Ga2AsSb [P3m1], Se substituting for As (site 3 of 3), 1 in 9; LDA (remark: doubtful: it includes the strain energy of another functional's geometry); substitution energy 0.06 eV
In4N3P [P-43m], S substituting for P, 1 in 4; LAK (remark: doubtful: it includes the strain energy of another functional's geometry); substitution energy -1.35 eV
Ti5NbN6 [P-3m1], Hf on the Nb site (Hf_Nb), site fraction 1/4; r²SCAN (remark: doubtful: two programs disagree under PBEsol); substitution energy -1.50 eV
In3Ga3Se2Te4 [Cm], Br on the Te site (Br_Te) (site 2 of 4), site fraction 1/12; r2SCAN+rVV10 (remark: doubtful: it includes the strain energy of another functional's geometry); substitution energy 0.21 eV
HfZrS2Se2 [Pm], Br on the Se site (Br_Se) (next to 2 Hf and 1 Zr), site fraction 1/8; optB86b-vdW (remark: doubtful: it includes the strain energy of another functional's geometry); substitution energy -0.49 eV
BaCr2As2 [I4/mmm], Mn on the Cr site (Mn_Cr), site fraction 1/10; SevenNet-0 (machine-learned potential) (remark: not the ground state); substitution energy -0.23 eV
MnHg2S3 [I-4m2], As on the S site (As_S) (next to 2 Hg and 2 Mn), site fraction 1/12; MACE-MPA-0 (machine-learned potential); substitution energy 0.99 eV
CaMg3H8 [Immm], Ga substituting for Mg (site 1 of 2), 1 in 6; PBEsol (remark: doubtful: it relaxed to a cell whose proportions differ from the given one's by over 8%); substitution energy 2.07 eV
silver tetrafluoroaurate (AgAuF4) [I4/mcm], Zn on the Ag site (Zn_Ag), site fraction 1/4; PET-MAD-S 1.6 (machine-learned potential); substitution energy -2.18 eV
CaCuP [P6_3/mmc], Mg on the Cu site (Mg_Cu), site fraction 1/8; PBE; substitution energy 1.02 eV
Na2Mn2AsSb [P4mm], Sn on the Sb site (Sn_Sb), site fraction 1/4; PET-OMat-S (machine-learned potential) (remark: not the ground state); substitution energy 0.50 eV
SnPtS4 [P-3m1], I substituting for S (next to 3 Pt), 1 in 16; LDA (remark: doubtful: it includes the strain energy of another functional's geometry); substitution energy 0.89 eV
Mg2ZnO3 [P-3m1], Au on the Zn site (Au_Zn), site fraction 1/4; PBEsol; substitution energy 4.72 eV
ScZnAlO4 [R3m], In substituting for Zn, under -3% of biaxial strain in the (0001) plane (on the ordered crystal's own axes), 1 in 4; PBE (remark: doubtful: it includes the strain energy of another functional's geometry); substitution energy 2.05 eV
HfSnS2Se2 [P3m1], F on the S site (F_S) (next to 3 Hf), site fraction 1/8; rVV10; substitution energy -1.50 eV
GaB2P3 [P3m1], Si on the P site (Si_P) (next to 1 B), site fraction 1/12; PBEsol (remark: doubtful); substitution energy 1.04 eV
CuPt-ordered In2PAs [R3m], Pb substituting for In (next to 3 As and 1 P), 1 in 14; PET-OMat-S (machine-learned potential); substitution energy 1.00 eV
Nb2MoN3 [P-6m2], S on the N site (S_N) (next to 3 Mo and 3 Nb), site fraction 1/12; WC (remark: doubtful: it includes the strain energy of another functional's geometry); substitution energy 1.96 eV
HfZr2TiO8 [P-42m], Y on the Zr site (Y_Zr), site fraction 1/4; PBE (remark: doubtful: it includes the strain energy of another functional's geometry); substitution energy 1.80 eV
ordered Cs0.25Rb0.75H [Pm-3m], K on the Cs site (K_Cs), site fraction 1/4; LDA (remark: doubtful: it includes the strain energy of another functional's geometry); substitution energy -0.16 eV
CaPbMo2O8 [I-4], Ta on the Mo site (Ta_Mo) (site 1 of 2), site fraction 1/4; AM05 (remark: doubtful: it includes the strain energy of another functional's geometry); substitution energy -0.53 eV
rhombohedral tungsten disulfide, Cl on the S site (Cl_S) (site 1 of 2), site fraction 1/32; PBE+D3(BJ); substitution energy 1.75 eV
hcp titanium, Mo at a substitutional site (Mo_Ti), site fraction 1/36; PBE; substitution energy 0.60 eV
hexagonal Ge2Sb2Te5 [P-3m1], Pb substituting for Sb, 1 in 8; PET-OMat-S (machine-learned potential) (remark: doubtful: it includes the strain energy of another functional's geometry); substitution energy -0.55 eV
Zn3Al2S6 [R3], In on the Zn site (In_Zn), site fraction 1/9; PBEsol; substitution energy 1.80 eV
Zr5HfCN5 [P3m1], O on the N site (O_N) (site 1 of 5), site fraction 1/15; MACE-MPA-0 (machine-learned potential); substitution energy -1.62 eV
B6N3AsP2 [Cm], Sn on the P site (Sn_P) (site 2 of 2), site fraction 1/4; MACE-MPA-0 (machine-learned potential); substitution energy 4.75 eV
W6Re [P-1], Mo on the Re site (Mo_Re), site fraction 1/4; AM05 (remark: doubtful: it includes the strain energy of another functional's geometry); substitution energy -0.28 eV
W3MoS6Se2 [Pm], P on the S site (P_S) (site 5 of 6), site fraction 1/12; PET-OMat-S+D3(BJ) (machine-learned potential); substitution energy 1.43 eV
TiWAl6 [C2/m], Ga substituting for Al (next to 8 Al, 2 Ti and 2 W), 1 in 18; r²SCAN; substitution energy 0.12 eV
CdZnSiO4 [I212121], P substituting for O (site 2 of 2), 1 in 16; SevenNet-0+D3(BJ) (machine-learned potential); substitution energy 4.50 eV
CdZnGa4O8 [F-43m], Ni on the Ga site (Ni_Ga), site fraction 1/8; PBEsol; substitution energy 3.13 eV